{"formula": "tetragonal AgTaF6 (silver hexafluorotantalate)", "sg": "P42/mcm", "case": "tin-on-tantalum substitution (Sn_Ta), 1 of 4 replaced", "xc": "DFT (r2SCAN)", "remark": "doubtful", "cell spin magnetic moment [μ_B]": 1}
{"formula": "Sc6Ru4Ir", "sg": "Imm2", "xc": "DFT (r2SCAN)", "avg. distance from Ru to its 8 NNs [Å]": 2.760}